Calculated properties

When orthorhombic carbon ditelluride (CTe2) (space group Pbcn) (biaxial ε_∥ = -1.6%, (001) plane) is calculated with HSE06+D3 (remark: doubtful), the electron effective mass is 0.69 mₑ.

We ran r²SCAN+D3(BJ) on triclinic C4H12F4O2Se2Sn2 (space group P-1) (+1.2% axial strain in the [100] direction) and found that its volume per atom is 12 Å3/atom.

We ran LAK on monoclinic C6H10Br2N2Pt (space group P21/c) and found that its calculated electronic band gap is 3.0 eV.

When tetragonal Al2ScLaO6 (space group P4/mmm) (P = 3 GPa) is calculated with r2SCAN meta-GGA, the calculated smallest valence-to-conduction band gap at the same k-point is 2.954 eV.

When trigonal SnGeSi10 (space group P3m1) is calculated with GFN1-xTB (tight binding) (remark: doubtful: the gap is so narrow that the bands may be crossed or inverted), the calculated smallest valence-to-conduction band gap at the same k-point is 0.467 eV.

When trigonal Sn3V2S6Se4 (space group P3m1) (+3% strain along [11-20], no Poisson relaxation) is calculated with r²SCAN+D3(BJ) (remark: doubtful: the cells may differ in a second way, such as a distortion that only some of them made, so their differences needn't come from the stated change), the average DOS within approximately ±0.4 eV of the Fermi level is 0.261 states/eV per atom.

When trigonal As4SeS (space group P-3m1) is calculated with DFT-LDA, the average DOS within approximately ±0.4 eV of the Fermi level is 0.401 states/eV per atom.

We ran r2SCAN meta-GGA on orthorhombic Ni3Co3GeSi5 (space group Pmm2) (biaxial ε_∥ = -1.5%, (001) plane) and found that its average DOS within approximately ±0.4 eV of the Fermi level is 0.283 states/eV per atom, its near-E_F spin polarization is -26.04 % and its maximum spin magnetic moment on a single atom is 0.660 μB.

We ran MACE-MPA-0 (machine-learned potential) on cubic Ga2In6N (space group Fm-3m) (remark: doubtful: the cell is unstable against strain in DFT) and found that its B_0 is 39 GPa.

We ran PET-MAD-S 1.6+D3(BJ) (machine-learned potential) on trigonal TiZr2S4Se2 (space group P3m1) (remark: without LO-TO splitting) and found that its top zone-centre optical mode is 345 cm-1.

When C6H14N2 (space group P21/c) (+1.5% biaxial strain in the (001) plane) is calculated with HSE06+D3, the calculated electronic band gap is 5.8 eV.

We ran DD-PBE0 on trigonal ScYCs2S4 (space group P-3m1) and found that its calculated smallest valence-to-conduction band gap at the same k-point is 3.806 eV.